{"compound": "Zr4Ga2As3S3", "space_group": "#35", "method": "DFT-PBE", "volume [Å³/atom]": 18}
{"compound": "CsBi2F7", "space_group": "P-3m1", "method": "DFT-HSE06", "calculated least direct gap [eV]": 6.77}